Q: What does PET-OMat-S (machine-learned potential) give for trigonal Cr₄MoW₃N₈ (P3̄m1, trigonal) (remark: doubtful: the cell and its end members may not have kept one structure)?
A: The mixing energy relative to CrMoN₂ and CrWN₂ in the P3̄m1 structure is -1.261 meV atom⁻¹.